wurtzite aluminum nitride, Hf–Hf defect pair (HfAl–HfAl), charge -1, spin 1/2, about Cs symmetry, nucleus: Al with 4 N at 1.77 to 1.90 Å, 3.32 Å from the atom with the most spin
functional: HSE06
remark: the isotropic part lacks core polarization
isotropic ²⁷Al HFCC: 39.8 MHz
²⁷Al dipolar hyperfine coupling b (A_∥ = a_iso + 2b): 2.50 MHz